First-principles data

| formula | space group | case | method | remark | result |
|---|---|---|---|---|---|
| Mo6Os7Ir2N3 | Pmm2 | (100) surface | r²SCAN | - | adsorption energy E_ads of O at the r2SCAN level -0.05 eV; adsorption energy E_ads of N at the r2SCAN level -0.88 eV; difference in adsorption energies (N minus O) at the r²SCAN level -0.83 eV |
| (112) Pd₂PtS surface | Cmcm | slab: large | r²SCAN | - | adsorption energy E_ads of O at the r2SCAN level 1.30 eV; *OH adsorption energy ΔE from r2SCAN -0.26 eV; atomic oxygen adsorption energy minus OH adsorption energy from the r²SCAN meta-GGA 1.56 eV |
| (001) Fe₃PtB₂ surface | P-1 | - | r²SCAN | - | adsorption energy E_ads of O at the r2SCAN level -0.46 eV |
| Pt3Ge | I4/mcm | (101) surface, slab: large | r²SCAN | - | adsorption energy E_ads of O at the r2SCAN level 1.24 eV; *OH adsorption energy ΔE from r2SCAN 0.24 eV; atomic oxygen adsorption energy minus OH adsorption energy from the r²SCAN meta-GGA 1.00 eV |
| (001) HfHg surface | P4/nmm | slab: large | r²SCAN | - | adsorption energy E_ads of O at the r2SCAN level 0.49 eV |
| Sc2GeTe | R-3m | (10-14) surface, slab: large | r²SCAN | - | adsorption energy E_ads of O at the r2SCAN level -0.94 eV |
| (001) Co₂Ni₄Pt₃ surface | C2/m | slab: large | r²SCAN | - | adsorption energy E_ads of O at the r2SCAN level 0.77 eV |
| (113) MnNi₂Pt₃ surface | Pmmm | - | r²SCAN | - | adsorption energy E_ads of O at the r2SCAN level 0.15 eV |
| Ni₄B₃ | C2/c | slab: large | r²SCAN | −0.91 eV and −0.59 eV on other faces | adsorption energy E_ads of O at the r2SCAN level -0.51 eV |